Simulation summary

We ran r2SCAN+U on BaSrTiF6 [Aea2, no. 41] and found that its calculated least direct gap is 1.94 eV. We ran HSE06 on Ti3Pt4Sb4 [I-42m, no. 121] and found that its calculated band gap is 1.43 eV. We ran PBEsol+DMFT at 600 K with a fixed double counting, paramagnetic on TaWNi6 [Pmm2, no. 25] and found that its paramagnet's gap by DMFT is 0.0 eV, its mass enhancement by DMFT is 1.22, its electronic heat capacity coefficient γ by DMFT, per formula unit is 12.7 mJ/(mol K²), its largest instantaneous local moment along one axis by DMFT is 1.04 μB and its paramagnet's largest lasting local moment along one axis by DMFT is 0.06 μB. When SrZnSb3 [Pbcm, no. 57] is calculated with r2SCAN, the density is 6.05 g/cm³, the energy above competing phases is 154 meV/atom, the cohesive energy is 2.58 eV/atom and the states at Fermi level is 0.50 per eV per atom. We ran r2SCAN on VCr3Ru4Pt3Be3 [Pmm2, no. 25] and found that its bulk modulus is 213 GPa. We ran r2SCAN+rVV10 on Be3Bi2P4 [C2/m] and found that its net magnetic moment is 0.00 μB per atom. We ran r2SCAN on W2RuSi3 [P21] and found that its formation energy is -0.27 eV per atom. When Rh3V2O10 [P-42_1m, no. 113] is calculated with r2SCAN+rVV10, the volume is 10.1 Å³ per atom. When CaAuAlO4 [P21/c] is calculated with r2SCAN, the density is 6.40 g/cm³ and the cohesive energy is 5.15 eV/atom. When Ra5Pb2Te4 [R-3m] is calculated with optB86b-vdW, the volume is 44.5 Å³ per atom. When Cu3ScO3 [Pnna, no. 52] is calculated with r2SCAN, the calculated band gap is 1.41 eV. We ran r2SCAN on Ni3Pd6Sb [P4/nmm] (remark: the magnetic order is undecided) and found that its net magnetic moment is 0.00 μB per atom.